We ran ωB97M-V/C-PCM//B3LYP-D4 on the cleavage of the Sn–O bond in the tin-oxo resist model cluster Sn(CH$_3$)(OH)$_2$-OSn(OH)$_2$CH$_3$ by aqueous H$_3$PO$_4$ (3 additional explicit water molecules, 1 M etchant, pathway in which the metal first binds the incoming group) (remark: this method missed its lab check; the change with temperature is unreliable; the metal has fewer neighbors than in many solids, so may react far more easily than its film; the metal may hold too few waters; ωB97M-V's barriers on metals are below measured ones; forms with a further bridge, which can be much lower, were left out) and found that its lg(k/s⁻¹) per bond from Eyring theory at 80 °C and c(etchant) = 1 mol/L is 9.3 and its lg(k/s⁻¹) per bond from Eyring theory at 160 °C and c(etchant) = 1 mol/L is 9.7.